HSE06 run on 2H-Si₀.₅Ge₀.₅, +1.2% shear deformation between [112̄0] and [0001] finished: mean nearest-neighbour distance = 2.396 Å, smallest first-neighbour distance of silicon = 2.396 Å, first-shell Si bond distance (max.) = 2.416 Å
r²SCAN run on Hf₂V₃Co (R3̄m, rhombohedral), +2% strain along the [112̄0] axis, no transverse cell relaxation finished: mean nearest-neighbour distance = 2.676 Å, smallest first-neighbour distance of vanadium = 2.530 Å, first-shell V bond distance (max.) = 2.599 Å
r²SCAN run on Cs2TiF6 (P-3m1), on the lattice of Cs2HfF6 (remark: doubtful: two programs disagree under PBEsol) finished: mean nearest-neighbour distance = 2.182 Å
r2SCAN+D3(BJ) run on TiSn₂Se₆ (P3̄1m, trigonal), lattice parameters set to TiSn₂S₆ values finished: mean nearest-neighbour distance = 2.570 Å, avg. NN distance at the Se site (3 neighbors) = 2.616 Å
r²SCAN run on Sr₄SbBiO (I4mm, tetragonal), lattice parameters set to Ba₄SbBiO values finished: mean nearest-neighbour distance = 2.972 Å, average distance from the Sr site to its first coordination shell = 3.261 Å
r²SCAN run on Al₃PAsSb (P3m1, trigonal), +2.4% (112̄0) biaxial strain, out-of-plane dimension fixed finished: mean nearest-neighbour distance = 2.491 Å, smallest first-neighbour distance of phosphorus = 2.412 Å, first-shell P bond distance (max.) = 2.515 Å
r²SCAN run on gallium sesquisulfide (Ga₂S₃) (Imm2, orthorhombic), +1% (001) biaxial strain, out-of-plane dimension fixed finished: mean nearest-neighbour distance = 2.253 Å, smallest first-neighbour distance of sulfur = 2.206 Å, first-shell S bond distance (max.) = 2.330 Å
r²SCAN run on CuIrSiS₄ (Imma, orthorhombic), lattice parameters set to CuIrGeS₄ values finished: mean nearest-neighbour distance = 2.336 Å, avg. NN distance at the Si site (6 neighbors) = 2.365 Å